Computed values

We ran HSE06-D3(BJ)//r2SCAN+rVV10 on the reaction O-Hf(NEtMe)3* + AcOH → O-Hf(NEtMe)2(OAc)* + HNEtMe (co-reactant's ligand exchange; following O-H* + Hf(NEtMe)4 → O-Hf(NEtMe)3* + HNEtMe; the grafted Hf is bonded to one O and one OH of the surface) on α-cristobalite SiO2(101) with 4.9 single silanols per nm² (1.63 nm² cell) (remark: r2SCAN+rVV10 missed its lab check on barriers; a higher saddle may lie on the way; other bonds change too; the saddle may be that of another motion) and found that its reverse reaction barrier relative to the adsorbed product state is 1.45 eV.

We ran rev-vdW-DF2//r2SCAN+rVV10 on the reaction BH3(g) → BH2* + H* (dissociative adsorption; BH2 goes to the Ge atom and H to the Si atom) at the two atoms of one dimer (bare Si and bare Ge) on clean Si(001)-2×1 (2.36 nm² cell) (remark: r2SCAN+rVV10 missed its lab check on barriers; other bonds change too) and found that its backward reaction barrier is 0.24 eV.

We ran RPBE on a carbon dangling bond back-bonded to three silicon atoms near the interface of SiO2 on the polar basal faces of 4H-SiC (model #4) (0.8 Å into the 4H-SiC from interface 2, the C face, (000-1), of 4H-SiC against SiO2, total charge 0, reaction: C• + H2 → C-H + H) (remark: one path at one site in one model; the products have a lower arrangement; the same calculation in HSE06 missed its lab check) and found that its activation energy for the reverse reaction, E_a,r is 0.05 eV and its reaction energy, ΔE is 0.04 eV.

We ran RPBE//r2SCAN+rVV10 on the etch step *HfF4 + HF(g) → *HfF4-F + H (on 1 O) (HF splitting its H-F bond) on amorphous HfO2 with 6.7 F/nm² (at a site where one Hf atom starts bonded to O at 1.96, O at 2.03, O at 2.03, F at 2.16, F at 2.18, F at 2.25, F at 2.43 Å, 1.19 nm² cell) (remark: not checked against measurements; a barrierless path may exist; a higher saddle may lie on the way; one patch of a glass that a learned potential made; one site of one small amorphous model; other bonds change too; the product isn't quite the equation's; the saddle covers only a later part of the step; the saddle covers only part of the step; the surface is metastable, as it has a lower form) and found that its backward reaction barrier is 0.00 eV.

When a dangling bond on an N atom bonded to two Ga and one Al, near SiO2/polar-Al0.25Ga0.75N interfaces (0.8 Å into the Al0.25Ga0.75N from interface 2, the N face, (000-1), of Al0.25Ga0.75N against SiO2, total charge 0, reaction: N• + H2 → N-H + H) is calculated with RPBE (remark: one path at one site in one model; not checked against measurements), the activation energy for the reverse reaction, E_a,r is 0.62 eV.

We ran r2SCAN on near-interface oxygen vacancy in a-HfO2/a-Al2O3 (5.0 Å into the amorphous Al2O3 from interface 1, total charge +1, reaction: H in the O vacancy → the vacancy + H on a nearby anion) (remark: one path at one site in one model; the end is hardly a minimum; the products have a lower arrangement; not checked against measurements) and found that its activation energy for the reverse reaction, E_a,r is 0.04 eV and its reaction energy, ΔE is 2.88 eV.

When the reaction O-H* + AlMe3 → O-AlMe2* + CH4 (first ligand exchange) on hydroxylated anatase TiO2(001) surface with a terminal OH density of 4.7 nm⁻² (1.28 nm² cell) is calculated with HSE06-D3(BJ)//r2SCAN+rVV10 (remark: r2SCAN+rVV10 missed its lab check on barriers; other bonds change too), the reverse reaction barrier relative to the adsorbed product state is 1.29 eV.

We ran HSE06-D3(BJ)//r2SCAN+rVV10 with a ωB97M-V cluster correction on the etch step (*Si)SiF3 + H2O(g) → *SiH + SiF3(OH)(g) (H2O breaking the last Si-Si back bond; once the site has reacted with 2 HF) on Si(110), with one H on each top Si atom (1.25 nm² cell) (remark: r2SCAN+rVV10 missed its lab check on barriers; may include the relief of strain in an etched pit) and found that its activation energy of the reverse reaction starting from the adsorbed products is 3.59 eV.

We ran HISS on a threefold-coordinated Si atom with one dangling bond and three Si neighbours, near the interface between SiO2 and Si(001) (0.7 Å into the Si from interface 2, total charge 0, reaction: Si• + H2 → Si-H + H) (remark: one path at one site in one model; the released atom ends up bonded, not free; an end point may not be fully relaxed; more than one step, with one saddle converged; the path dips below its end; the same calculation in HSE06 missed its lab check) and found that its activation energy for the reverse reaction, E_a,r is 1.01 eV.

When the ligand transfer F* + Si(CH3)4 → CH3* + SiF(CH3)3, which hands CH3 to a top La atom (originally bonded to 9 F) on (0001) LaF3 (1.33 nm² cell) is calculated with r2SCAN+rVV10 (remark: this method missed its lab check on barriers; other bonds change too), the activation energy of the reverse reaction, measured from the adsorbed products is 0.27 eV.

When a Si dangling bond (backed by two Si and one Ge, a centre of the Pb family) near the interface of SiO2 on Si0.75Ge0.25(001) pseudomorphic to Si (0.9 Å into the Si0.75Ge0.25 from interface 1, total charge +1, reaction: Si-H + H on an anion → bare Si + H2) is calculated with HISS (remark: one path at one site in one model; an end point may not be fully relaxed; the same calculation in HSE06 missed its lab check), the activation energy for the reverse reaction, E_a,r is 0.12 eV.

When near-interface oxygen vacancy in a-HfO2/a-InGaZn4O7 (6.6 Å into the amorphous InGaZn4O7 from interface 2, total charge +1, reaction: H in the O vacancy → the vacancy + H on a nearby anion) is calculated with HSE06 (remark: one path at one site in one model; an end point may not be fully relaxed; the products have a lower arrangement; not checked against measurements), the activation energy for the reverse reaction, E_a,r is 1.03 eV.

When the etch step *MoOF2 + *F → MoOF3(g) (the Mo is an adatom, and takes F from the terrace) on Mo(110) with 3.6 F per nm² on its terrace (1.12 nm² cell) is calculated with rev-vdW-DF2//r2SCAN+rVV10 (remark: not checked against measurements; a structure isn't fully relaxed), the activation energy of the reverse reaction, measured from the adsorbed products is 0.11 eV.

When the reaction H2(g) + F* → H* + HF(g) (exchange with a surface group; the two bonds swap partners) at a surface Ge atom on (111) face of germanium capped with fluorine atoms (1.25 nm² cell) is calculated with r2SCAN+rVV10 (remark: not checked against measurements; a state may be no true minimum), the reverse reaction barrier relative to the adsorbed product state is 1.71 eV.

We ran LC-ωPBE on a •N≡Ga3 center near the interface of Si3N4 on GaN(1-100) (1.0 Å into the GaN from interface 2, total charge 0, reaction: N• + H2 → N-H + H) (remark: one path at one site in one model; a doubtful saddle; no saddle lies above both ends; more than one step, with one saddle converged; not checked against measurements) and found that its activation energy for the reverse reaction, E_a,r is 1.24 eV.

We ran r2SCAN+rVV10 on an O vacancy near the interface of amorphous Al2O3 on bixbyite In2O3(001) (4.7 Å into the bixbyite In2O3 from interface 1, total charge 0, reaction: the O vacancy + H2 → 2 H on its cations) (remark: one path at one site in one model; an end point may not be fully relaxed; not checked against measurements) and found that its activation energy for the reverse reaction, E_a,r is 1.32 eV.